compound	system	functional	remark	result
TiO2 in the anatase structure with Ti-site substitution of 1 Sn per 8 f.u.	monoclinic Cm-phase film, (101) orientation, biaxial strain of +2%	DD-PBE0 on r2SCAN+rVV10 geometries	not checked against measurements	computed energy gap 3.7 eV
5-layer stack of MoS2 in AbA BcB AbA BcB CbC stacking	site letters run upward through the stack, cations lowercase and anions uppercase	DFT (LDA)	not checked against measurements	computed energy gap 0.8 eV
wurtzite Al0.83Sc0.17N doped with 16.7% In on the cation sites	zero external stress, random alloy modelled by one Al32Sc8In8N48 SQS	r2SCAN+rVV10	the same calculation in HSE06 missed its lab check	computed energy gap (counting any defect levels) 3.2 eV
beryllium-doped ZrO2, monoclinic P21/c polymorph, 3.12% cation-site substitution, 1.56% of O sites vacant as compensation	in-plane lattice fixed to the polar phase's (111) plane at 0% biaxial strain, most stable orientation of this phase, one Zr31BeO63 special quasirandom structure	DFT-r2SCAN	not checked against measurements; the monoclinic phase is strongly distorted	computed energy gap (counting any defect levels) 4.3 eV
polar orthorhombic (Pca21) Hf0.5Zr0.5O2 with Ce on 6.25% of the cation sites	uniform switching through the tetragonal structure, (001) film, ε_biax = -2%, one quasirandom Hf15Zr15Ce2O64 cell	HSE06 on r2SCAN+rVV10 geometries	-	computed energy gap (at the transition state) 4.2 eV
MgO in the rock-salt structure with Ba occupying 1 of the 16 Mg sites in the cell	stress-free, space group Im-3m	DD-PBE0 on r2SCAN+rVV10 geometries	not checked against measurements	computed energy gap 6.8 eV
tetragonal (P42/nmc) HfO2 with Sr on 3.12% of the cation sites and compensating vacancies on 1.56% of the O sites	clamped to the polar phase's (111) plane at -3% biaxial strain, in its own lowest orientation, one quasi-random Hf31SrO63 cell	DFT-r2SCAN	not checked against measurements; the tetragonal cell is distorted, and is tetragonal only on average	computed energy gap (counting any defect levels) 4.5 eV
180° domain wall on (010) in polar orthorhombic (Pca21) HfO2	tetragonal pattern retained, polar layers in registry, εa = 0% and εb = -3% normal to the polar axis	r2SCAN+rVV10	not checked against measurements	computed energy gap (of a single domain, on the supercell's k-mesh) 4.9 eV; computed energy gap (with the walls, on the supercell's k-mesh) 4.9 eV; VBM energy measured from the VBM of a single domain 0.12 eV; conduction band edge relative to a single domain's 0.04 eV
polar orthorhombic (Pca21) Hf0.75Zr0.25O2 with Ba on 3.12% of the cation sites and compensating vacancies on 1.56% of the O sites	stress-free, one quasi-random Hf23Zr8BaO63 cell	DFT-HSE06	not checked against measurements	computed energy gap (counting any defect levels) 5.4 eV
non-polar orthorhombic (Pbcn) Hf0.5Zr0.5O2 with Sn on 6.25% of the cation sites	stress-free, one quasi-random Hf15Zr15Sn2O64 cell	DFT-PBEsol	not checked against measurements	computed energy gap (counting any defect levels) 4.1 eV
Y-doped anatase TiO2 with 2 Y substituting for Ti and 1 oxygen vacancy per 16 formula units	most stable of the configurations tested, unstressed, P1 space group	HSE06 on r2SCAN+rVV10 geometries	not checked against measurements; the anatase cell is probably only metastable	computed energy gap 3.8 eV
perovskite SrTiO3 with 1 Zr for Ti in 4 formula units	(001) film at -2% biaxial strain, space group P4	DD-PBE0 on r2SCAN+rVV10 geometries	not checked against measurements; for one orientation of the dopants	computed energy gap 3.7 eV